Relaxed structures from a DFT study of the step H2O → OH* + H* (H2O dissociates at a bond to H) on bare Rh(111)

They can include metastable forms, forms that only their symmetry keeps from distorting, and reference structures, such as a clean host or a free molecule. Many lattices were held, and may come from another functional. Learned potentials proposed many of the starting structures, and made any amorphous part.

A slab (2 H, 1 O and 64 Rh atoms), relaxed in r2SCAN+rVV10 with the first 32 atoms held:
67
Lattice="10.7142 0 0 -5.3571 9.2788 0 0 0 19" pbc="T T F"
Rh 0 1.546 4.75
Rh 2.679 1.546 4.75
Rh 5.357 1.546 4.75
Rh 8.036 1.546 4.75
Rh -1.339 3.866 4.75
Rh 1.339 3.866 4.75
Rh 4.018 3.866 4.75
Rh 6.696 3.866 4.75
Rh -2.679 6.186 4.75
Rh 0 6.186 4.75
Rh 2.679 6.186 4.75
Rh 5.357 6.186 4.75
Rh -4.018 8.506 4.75
Rh -1.339 8.506 4.75
Rh 1.339 8.506 4.75
Rh 4.018 8.506 4.75
Rh 1.339 0.773 6.937
Rh 4.018 0.773 6.937
Rh 6.696 0.773 6.937
Rh 9.375 0.773 6.937
Rh 0 3.093 6.937
Rh 2.679 3.093 6.937
Rh 5.357 3.093 6.937
Rh 8.036 3.093 6.937
Rh -1.339 5.413 6.937
Rh 1.339 5.413 6.937
Rh 4.018 5.413 6.937
Rh 6.696 5.413 6.937
Rh -2.679 7.732 6.937
Rh 0 7.732 6.937
Rh 2.679 7.732 6.937
Rh 5.357 7.732 6.937
Rh 2.678 0.026 9.133
Rh 5.355 0.006 9.102
Rh 8.029 0.004 9.1
Rh 10.707 0.006 9.095
Rh 1.336 2.323 9.086
Rh 4.016 2.321 9.08
Rh 6.69 2.318 9.102
Rh 9.368 2.318 9.092
Rh 0.02 4.628 9.132
Rh 2.674 4.64 9.086
Rh 5.334 4.627 9.133
Rh 8.032 4.641 9.093
Rh -1.343 6.962 9.093
Rh 1.337 6.966 9.092
Rh 4.01 6.962 9.096
Rh 6.692 6.962 9.084
Rh -0.042 1.533 11.247
Rh -2.688 6.191 11.25
Rh 2.669 6.23 11.248
Rh 2.668 1.506 11.288
Rh 5.35 1.551 11.278
Rh 8.054 1.567 11.281
Rh -1.359 3.876 11.255
Rh 1.288 3.896 11.297
Rh 4.048 3.896 11.288
Rh 6.7 3.89 11.259
Rh -0.018 6.198 11.254
Rh 5.355 6.196 11.251
Rh -4.028 8.502 11.251
Rh -1.358 8.491 11.259
Rh 1.33 8.479 11.281
Rh 4.028 8.5 11.259
H 6.689 0.777 12.252
O 2.659 3.104 12.715
H 2.647 3.108 13.679

A slab (2 H, 1 O and 64 Rh atoms), relaxed in rev-vdW-DF2 with the first 32 atoms held:
67
Lattice="10.7142 0 0 -5.3571 9.2788 0 0 0 19" pbc="T T F"
Rh 0 1.546 4.75
Rh 2.679 1.546 4.75
Rh 5.357 1.546 4.75
Rh 8.036 1.546 4.75
Rh -1.339 3.866 4.75
Rh 1.339 3.866 4.75
Rh 4.018 3.866 4.75
Rh 6.696 3.866 4.75
Rh -2.679 6.186 4.75
Rh 0 6.186 4.75
Rh 2.679 6.186 4.75
Rh 5.357 6.186 4.75
Rh -4.018 8.506 4.75
Rh -1.339 8.506 4.75
Rh 1.339 8.506 4.75
Rh 4.018 8.506 4.75
Rh 1.339 0.773 6.937
Rh 4.018 0.773 6.937
Rh 6.696 0.773 6.937
Rh 9.375 0.773 6.937
Rh 0 3.093 6.937
Rh 2.679 3.093 6.937
Rh 5.357 3.093 6.937
Rh 8.036 3.093 6.937
Rh -1.339 5.413 6.937
Rh 1.339 5.413 6.937
Rh 4.018 5.413 6.937
Rh 6.696 5.413 6.937
Rh -2.679 7.732 6.937
Rh 0 7.732 6.937
Rh 2.679 7.732 6.937
Rh 5.357 7.732 6.937
Rh 2.676 0.024 9.142
Rh 5.354 0.006 9.111
Rh 8.029 0.004 9.11
Rh 10.707 0.005 9.105
Rh 1.335 2.323 9.1
Rh 4.014 2.322 9.096
Rh 6.69 2.32 9.11
Rh 9.367 2.32 9.102
Rh 0.016 4.63 9.14
Rh 2.673 4.641 9.1
Rh 5.335 4.63 9.142
Rh 8.031 4.642 9.103
Rh -1.344 6.962 9.103
Rh 1.336 6.966 9.103
Rh 4.01 6.963 9.105
Rh 6.691 6.962 9.099
Rh -0.039 1.534 11.265
Rh 2.667 1.508 11.304
Rh 5.35 1.551 11.291
Rh 8.052 1.566 11.296
Rh -1.358 3.875 11.272
Rh 1.291 3.894 11.311
Rh 4.046 3.895 11.304
Rh 6.7 3.887 11.277
Rh -2.688 6.191 11.27
Rh -0.017 6.197 11.272
Rh 2.67 6.226 11.265
Rh 5.356 6.196 11.271
Rh -4.028 8.501 11.271
Rh -1.355 8.493 11.277
Rh 1.331 8.482 11.296
Rh 4.025 8.501 11.276
H 6.689 0.777 12.292
O 2.66 3.103 12.746
H 2.651 3.106 13.721

A slab (2 H, 1 O and 64 Rh atoms), relaxed in PBEsol with the first 32 atoms held:
67
Lattice="10.7142 0 0 -5.3571 9.2788 0 0 0 19" pbc="T T F"
Rh 0 1.546 4.75
Rh 2.679 1.546 4.75
Rh 5.357 1.546 4.75
Rh 8.036 1.546 4.75
Rh -1.339 3.866 4.75
Rh 1.339 3.866 4.75
Rh 4.018 3.866 4.75
Rh 6.696 3.866 4.75
Rh -2.679 6.186 4.75
Rh 0 6.186 4.75
Rh 2.679 6.186 4.75
Rh 5.357 6.186 4.75
Rh -4.018 8.506 4.75
Rh -1.339 8.506 4.75
Rh 1.339 8.506 4.75
Rh 4.018 8.506 4.75
Rh 1.339 0.773 6.937
Rh 4.018 0.773 6.937
Rh 6.696 0.773 6.937
Rh 9.375 0.773 6.937
Rh 0 3.093 6.937
Rh 2.679 3.093 6.937
Rh 5.357 3.093 6.937
Rh 8.036 3.093 6.937
Rh -1.339 5.413 6.937
Rh 1.339 5.413 6.937
Rh 4.018 5.413 6.937
Rh 6.696 5.413 6.937
Rh -2.679 7.732 6.937
Rh 0 7.732 6.937
Rh 2.679 7.732 6.937
Rh 5.357 7.732 6.937
Rh 2.677 0.026 9.109
Rh 5.355 0.005 9.083
Rh 8.031 0.003 9.081
Rh 10.708 0.005 9.075
Rh 1.336 2.322 9.068
Rh 4.016 2.321 9.066
Rh 6.691 2.319 9.082
Rh 9.369 2.319 9.071
Rh 0.019 4.628 9.107
Rh 2.675 4.641 9.069
Rh 5.334 4.628 9.109
Rh 8.031 4.641 9.072
Rh -1.343 6.962 9.072
Rh 1.337 6.964 9.072
Rh 4.011 6.962 9.075
Rh 6.692 6.962 9.067
Rh -0.04 1.532 11.205
Rh 2.669 1.51 11.245
Rh 5.354 1.548 11.234
Rh 8.053 1.566 11.237
Rh -1.358 3.875 11.21
Rh 1.293 3.893 11.248
Rh 4.044 3.893 11.245
Rh 6.701 3.888 11.216
Rh -2.687 6.191 11.208
Rh -0.017 6.197 11.21
Rh 2.671 6.227 11.206
Rh 5.357 6.196 11.208
Rh -4.027 8.501 11.208
Rh -1.356 8.491 11.217
Rh 1.331 8.481 11.237
Rh 4.028 8.5 11.216
H 6.694 0.773 12.209
O 2.662 3.102 12.651
H 2.655 3.104 13.626
